First-principles data

formula, symmetry, method, result
Zr₂Pt₂AlBi, I4̄2d, DFT (r2SCAN), elastic constant (C11) 208 GPa; elastic constant (C12) 101 GPa; elastic constant (C13) 97.2 GPa; elastic constant (C33) 207 GPa; elastic constant (C44) 67.5 GPa; elastic constant (C66) 66.7 GPa
ZrTi3Se6, R-3, DFT (r2SCAN), elastic constant (C11) 104 GPa; elastic constant (C12) 24.0 GPa; elastic constant (C13) 37.4 GPa; elastic constant (C33) 115 GPa; elastic constant (C44) 51.1 GPa; elastic constant (C14) -0.1 GPa
V4CP2, P-62m, DFT (r2SCAN), elastic constant (C11) 380 GPa; elastic constant (C12) 137 GPa; elastic constant (C13) 154 GPa; elastic constant (C33) 344 GPa; elastic constant (C44) 164 GPa
La₂Cu₂O₅, P1̄, DFT (r2SCAN), elastic constant (C24) -5.8 GPa; elastic constant (C25) 10.5 GPa; elastic constant (C26) -0.6 GPa; elastic constant (C34) 6.4 GPa; elastic constant (C35) 16.4 GPa; elastic constant (C36) -3.7 GPa
CoIr₅, Cmmm, DFT (r2SCAN), elastic constant (C44) 246 GPa; elastic constant (C55) 240 GPa; elastic constant (C66) 246 GPa
PbTi₂O₆, C2/m, DFT (r2SCAN), elastic constant (C44) 56.6 GPa; elastic constant (C55) 76.6 GPa; elastic constant (C66) 50.9 GPa; elastic constant (C15) 21.6 GPa; elastic constant (C25) -26.2 GPa; elastic constant (C35) -1.1 GPa
CrPdAu6, P4/mmm, DFT (r2SCAN), elastic constant (C11) 168 GPa; elastic constant (C12) 139 GPa; elastic constant (C13) 137 GPa; elastic constant (C33) 173 GPa; elastic constant (C44) 35.7 GPa; elastic constant (C66) 36.3 GPa
C8H10Br2MnN4O2, C2/c, r2SCAN+rVV10, elastic constant (C11) 33.3 GPa; elastic constant (C12) 9.5 GPa; elastic constant (C13) 11.3 GPa; elastic constant (C22) 25.5 GPa; elastic constant (C23) 15.9 GPa; elastic constant (C33) 25.3 GPa